OH-covered β-Ga2O3(010) (terminal hydroxyl density 5.8 nm⁻², bridging hydroxyl density 5.8 nm⁻²), Ga atom (in C2H5Ga; bonded to C, and to 4 O of the surface) of the adsorbed product of the step O-H* + O-GaEt2* → (O)2GaEt* + C2H6 (earlier: GaEt3 binds at O-H and loses Et as C2H6), adsorbed at an areal density of 0.73/nm² by PBEsol ΔSCF on r2SCAN+rVV10 geometries (remark: not checked against measurements; the product may have lower forms) => Ga 2p3/2 XPS binding-energy shift referenced to Ga bonded to 3 C in gaseous Ga(C2H5)3 -0.81 eV
clean GaAs(110) surface, surface Ga atom (bonded to 3 As, and to Cl of the adsorbate; 0.6 Å below the adsorbate-free surface's top heavy atom) beside intact adsorbed Cl2, adsorbed at an areal density of 0.74/nm² by HSE06 ΔSCF on r2SCAN+rVV10 geometries (remark: its lab check passed, but had no case like this; at best metastable, as a reacted form is lower) => Ga 2p3/2 binding energy shift relative to the substrate peak 0.31 eV